Computed values

wurtzite MgTe(112̄0) surface, 11.5 Å thick / DFT-PBE / γ_surf: 0.3 J/m^2
PtRu₂(110) surface in C2/m, monoclinic, 7.8 Å thick / DFT-PBEsol / DOS within ~0.2 eV of E_F: 1.462 states/eV per atom
AlIn₂P₂Sb(010) surface in Imm2, orthorhombic, 10.7 Å thick / DFT-PBE / IP: 4.6 eV
zinc-blende AlAs in F-43m / hybrid DFT (HSE06) / calculated bandgap: 2.1 eV; vs observed: band gap 2.17 eV (298 K)
CGeSi₂ in R3m, rhombohedral, neutral antisite germanium on the silicon sublattice (Ge_Si) (4-fold site), biaxially strained by +0.5% in the (0001) plane (ordered-cell indices), supercell of 28 atoms / DFT-PBE / DOS within ~0.4 eV of E_F: 0.202 states/eV per atom
C₂SiW in P3m1, trigonal, neutral antisite silicon on the carbon sublattice (Si_C) (next to 4 Si), relative to the pure elements, supercell of 32 atoms / DFT (r2SCAN) / formation enthalpy: 3.5 eV
AlAs₂Ga₂N(100) surface in Imm2, orthorhombic, 5.6 Å thick / DFT-PBEsol / work function Φ: 4.7 eV
rock-salt CHf(001) surface in Fm3̄m, cubic, 7.0 Å thick / DFT-PBEsol / work function Φ: 3.9 eV; vs observed: CHf (Fm-3m): work function 4 eV
CNTaW in Cm, monoclinic / DFT-PBE / calculated density: 15.04 g/cm³ / mean nearest-neighbor separation: 2.204 Å / a-axis lattice constant: 5.892 Å / unit cell dimension b: 5.741 Å / unit-cell parameter c: 5.889 Å / lattice angle β of the conventional cell: 119.9 deg
MoSe₄Ta in Cm, monoclinic / PBE+D3(BJ) / a-axis lattice constant: 12.55 Å / unit cell dimension b: 3.359 Å / unit-cell parameter c: 5.830 Å / calculated density: 8.102 g/cm³ / mean nearest-neighbor separation: 2.551 Å / lattice angle β of the conventional cell: 98.76 deg
NdRh₂Si₂(100) surface in I4/mmm, tetragonal, 4.0 Å thick / CHGNet 0.3.0 (machine-learned potential) / γ_surf: 1.0 J/m^2
Se₂Ti, substitutional vanadium on the titanium site in a sheet, substitution level 1/12 / DFT (r2SCAN) (remark: doubtful) / work function Φ: 5.6 eV